Compound	Case	Theory	Remark	Mean segregation energy per solute atom from the most favorable site in bulk Mo, negative if bound [eV]
carbon-containing 52.2° asymmetric Σ75 boundary with GB planes (3 $\bar{4}$ 0) and (2 $\bar{1}$1 10) in bcc molybdenum	putative ground state, 5.37 solutes/nm²	RPBE	not checked against measurements	-1.85